{"compound": "TS for the homogeneous vapor-phase exchange of ligands that converts BBr3 and AlI3 into BBr2I and AlBrI2", "system": "reaction step 2 of 2 on the singlet potential energy surface", "method": "ωB97X-D3(BJ)", "Al-Br distance (bond that the reaction forms) [Å]": 2.30, "Al-Br Mayer bond order (bond that the reaction forms)": 0.98}
{"compound": "product complex for the gas-phase ligand-exchange reaction BBr3 + Al(CH3)2Cl → BBr2Cl + Al(CH3)2Br", "system": "spin multiplicity 1", "method": "ωB97X-D3(BJ)", "Al-Br distance (bond that the reaction forms) [Å]": 2.47, "Al-Br Mayer bond order (bond that the reaction forms)": 0.59}
{"compound": "intermediate formed when Ta(CH3)2Br3 undergoes gas-phase ligand exchange with Al(CH3)3 to yield Ta(CH3)3Br2 and Al(CH3)2Br", "system": "spin singlet, original and newly formed bonds coexisting", "method": "ωB97X-D3(BJ)", "Al-Br distance (bond that the reaction forms) [Å]": 2.38, "Al-Br Mayer bond order (bond that the reaction forms)": 0.64}